Calculations on ThC (021) [Cmcm] with r2SCAN meta-GGA yield a surface energy of 1.2 J/m². With r2SCAN meta-GGA, we obtain for Ca2Tc3O8 (31-1) [C2/m] a surface energy of 1.1 J/m². Calculations on the (103) surface of Ga2GeS [I-42d] with r2SCAN+rVV10 yield a surface energy of 0.9 J/m². With r2SCAN meta-GGA, we obtain for the (100) surface of TiFeIrSi [F-43m] a surface energy of 2.6 J/m². Calculations on NbN (11-22) [P-62m] with r2SCAN meta-GGA yield a surface energy of 2.5 J/m². Calculations on Tb2Er2Fe2NiCuC4 (001) [P-4m2] with r2SCAN meta-GGA yield a surface energy of 2.1 J/m². With r2SCAN+U, we obtain for the (01-1) surface of LiFeP2O7 [P-1] (remark: may be polar) a surface energy of 0.5 J/m². With r2SCAN meta-GGA, we obtain for the (001) surface of Al2S3 [I-42d] a surface energy of 0.2 J/m². With r2SCAN meta-GGA, we obtain for CrTe2 (111) [Pa-3] a surface energy of 0.4 J/m². Calculations on the (210) surface of La2HfO5 [Pnma] with r2SCAN meta-GGA yield a surface energy of 0.8 J/m². With r2SCAN meta-GGA, we obtain for the (0001) surface of Zr6Pb3C2O [P63/mcm] a surface energy of 1.4 J/m². With r2SCAN meta-GGA, we obtain for Mg3MoN4 (10-12) [P-6m2] (remark: may be polar) a surface energy of 1.3 J/m². Calculations on the (105) surface of LaCr2Th2N6 [I4/mmm] with DFT (PBEsol) yield a surface energy of 1.6 J/m². Calculations on the (20-1) surface of Na5LiB6O12 [C2] with r2SCAN meta-GGA yield a surface energy of 0.3 J/m². With r2SCAN meta-GGA, we obtain for Li9La2As5 (11-20) [P63mc] a surface energy of 0.7 J/m². With r2SCAN+rVV10, we obtain for Cr3Mn2 (110) [P-421m] a surface energy of 2.1 J/m². With r2SCAN meta-GGA, we obtain for Mn2NbSb (001) [I4/mmm] a surface energy of 1.2 J/m². With r2SCAN meta-GGA, we obtain for Ti4Mo2Fe7 (11-23) [R-3m] a surface energy of 2.7 J/m². With r2SCAN meta-GGA, we obtain for ordered Zr0.5Ti1.5Mn3Co (11-20) [P3m1] a surface energy of 2.0 J/m². Calculations on TiNiGe (01-12) [P3m1] (spin-unpolarized) with r2SCAN meta-GGA yield a surface energy of 2.2 J/m². Calculations on Ni12Ga7GeAs4 (0001) [P-6m2] (spin-unpolarized) with r2SCAN meta-GGA yield a surface energy of 1.2 J/m². Calculations on the (100) surface of FrRb2As [Fm-3m] with r2SCAN meta-GGA (remark: may be polar) yield a surface energy of 0.4 J/m². Calculations on Sb2As2Te3 (10-14) [R-3m] with r2SCAN+D4 yield a surface energy of 0.3 J/m². Calculations on TiCoPd2 (001) [P4mm] with DFT (PBEsol) yield a surface energy of 2.1 J/m².